Computed values

compound	case	theory	remark	result
reaction Mo((CH3)3CN)2(N(CH3)2)2(g) + 6 AlH3(N(CH3)3)(g) → Mo(s) + 6 AlH2(N(CH3)2)(g) + 4 N(CH3)3(g) + 3 C2H6(g)	-	ωB97M-V with measured sublimation enthalpies	this method missed its lab check	ΔH_r at 298 K -0.35 eV
aqueous cleavage of the Si-N bond of Si(NHSiH3)2F-NHSiH3 (a cluster model of silicon nitride) by NH2OH (by its O)	3 additional explicit H₂O, etchant at 1 mol L⁻¹, associative reaction path	PBE0-D3(BJ)/SMD//B3LYP-D4	this method missed its lab check	ΔG(separated reactants → reactant complex) at 25 °C 25.6 kJ mol⁻¹; first transition-state free energy referenced to the reactants at infinite separation (silicon–oxygen bond formation, 25 °C) 46.5 kJ mol⁻¹; G_rel of the 1st intermediate (adduct, T = 25 °C, referenced to separated reactants) 26.9 kJ mol⁻¹; ΔG of TS2 vs. separated reactants (H transfer, 25 °C) 64.1 kJ mol⁻¹; ΔG(separated reactants → adduct Int2) at 25 °C 36.7 kJ mol⁻¹; Gibbs free energy of the third intermediate (adduct) relative to the separated reactants at 25 °C 29.0 kJ mol⁻¹
magnesium oxide	P_{O} defect, charge +2, spin 1/2, about C2 symmetry, nucleus: O with 6 Mg at 2.09 to 2.20 Å, 2.81 Å from the atom with the most spin, mean of 2 alike	r2SCAN on HSE06 geometries	this charge is never the stable one; in a test radical the isotropic part was over 25% off the all-electron value	isotropic ¹⁷O HFCC -18.2 MHz; oxygen-17 anisotropic hyperfine constant b, defined by A∥ = a + 2b -9.07 MHz
Hf0.5Zr0.5O2 in the polar orthorhombic Pca2_1 structure doped with Sn at 6.25% of cation sites and containing uncompensated O vacancies at 3.12% of O sites	stress-free, one SQS (Hf15Zr15Sn2O62), homogeneous switching, polar layers become spacers and spacers become polar	GGA-PBEsol	the same calculation in r2SCAN+rVV10 missed its lab check; real films switch at far lower fields	E_c,int from the path's maximum slope, forward direction 11.3 MV/cm; intrinsic coercive field from the maximum slope of the switching path, backward 5.4 MV/cm
the gas-phase ion-pair formation e⁻ + MoF3Cl2 → MoF2Cl2⁺ + F⁻ + e⁻	-	r2SCAN-D4//ωB97X-D3(BJ)	not checked against measurements	minimum energy thermochemically required for the reaction at 0 K 9.52 eV
gaseous MgCl(OH)	name: chloro(hydroxo)magnesium	binary-encounter-Bethe (BEB) theory on Hartree-Fock orbitals with an ωB97M-V threshold	not checked against measurements	rate coefficient for ionization by electron impact (Maxwell–Boltzmann distribution, k_BT_e = 2 eV) 1.8e-16 m³/s; rate coefficient for ionization by electron impact (Maxwell–Boltzmann distribution, k_BT_e = 3 eV) 1.7e-15 m³/s; rate coefficient for ionization by electron impact (Maxwell–Boltzmann distribution, k_BT_e = 5 eV) 1.1e-14 m³/s; rate coefficient for ionization by electron impact (Maxwell–Boltzmann distribution, k_BT_e = 10 eV) 5.7e-14 m³/s
amorphous HfO2 capacitor with TiN(001) electrodes and 5.2 excess O atoms per nm²	Ti atom (bonded to 6 N at 1.74 to 2.55 Å; bonded to the added N; 0.3 Å outside the electrode's outer plane) at N on O's site (2.1 Å into the amorphous HfO2 from the electrode's outer plane) in a stack	r²SCAN	one small model of the interface; the stack has a lower, rebuilt form	Bader charge on Ti in the ground state 1.94 e
SiO2 on Si(001) under 1.5% biaxial compression	Si dangling bond (backed by three Si, a centre of the Pb family) near the interface, 0.9 Å into the Si from interface 1	HSE	one site in one model; this method failed its lab check	trap energy E_T − E_V for the 0/-1 transition, referenced to the Si valence band 0.72 eV; E_c − E(0/-1), Si 0.23 eV; defect level (0/-1) above E_V of a-SiO2 4.26 eV; CTL (0/-1) depth below the a-SiO2 CBM 3.21 eV